Calculated properties

1. LiCsGeF₆ (P312), +3% biaxial strain in the (0001) plane, other dimensions held: SevenNet-l3i5 (machine-learned potential) wavenumber of the lowest-lying optical phonon at the Brillouin zone centre (negative if imaginary) 46.02 cm⁻¹
2. In5P3AsSb (Cm), +1.5% biaxial strain in the (001) plane: PET-MAD-S 1.6 (machine-learned potential) wavenumber of the lowest-lying optical phonon at the Brillouin zone centre (negative if imaginary) 44.66 cm⁻¹
3. antiperovskite Ba3SnO (Pm-3m): HSE06 wavenumber of the lowest-lying optical phonon at the Brillouin zone centre (negative if imaginary) 47.47 cm⁻¹
4. Ni₃Sn₄ intermetallic (C2/m), +1.2% shear strain between [010] and [100]: r2SCAN wavenumber of the lowest-lying optical phonon at the Brillouin zone centre (negative if imaginary) 96.75 cm⁻¹
5. magnesium titanium nitride MgTiN₂ (I4₁/amd): HSE06 wavenumber of the lowest-lying optical phonon at the Brillouin zone centre (negative if imaginary) -164.0 cm⁻¹
6. BiIn₄Sb₂Se (I4̄2m), -1% biaxial strain in the (100) plane: r2SCAN wavenumber of the lowest-lying optical phonon at the Brillouin zone centre (negative if imaginary) 32.43 cm⁻¹
7. WPt₂Ni₂ intermetallic (C2/m): SevenNet-0 (machine-learned potential) (remark: doubtful: it relaxed to a cell whose proportions differ from the given one's by over 8%) wavenumber of the lowest-lying optical phonon at the Brillouin zone centre (negative if imaginary) 98.29 cm⁻¹
8. ZnN₂F₂ (C2/m), at 2 GPa: vdW-DF2 (remark: doubtful: the cell isn't fully relaxed) wavenumber of the lowest-lying optical phonon at the Brillouin zone centre (negative if imaginary) 72.59 cm⁻¹
9. Cd₂Ge₂AsP₃ (C2): r2SCAN wavenumber of the lowest-lying optical phonon at the Brillouin zone centre (negative if imaginary) 58.88 cm⁻¹
10. Ga2Al2PSb3 (Cm): PET-OMat-S (machine-learned potential) wavenumber of the lowest-lying optical phonon at the Brillouin zone centre (negative if imaginary) 46.65 cm⁻¹
11. ZrHfZn intermetallic (I4mm), on the lattice of ZrTiZn: PBEsol wavenumber of the lowest-lying optical phonon at the Brillouin zone centre (negative if imaginary) 145.0 cm⁻¹
12. PbSbTe₃ (P2₁/m): rVV10 wavenumber of the lowest-lying optical phonon at the Brillouin zone centre (negative if imaginary) 29.45 cm⁻¹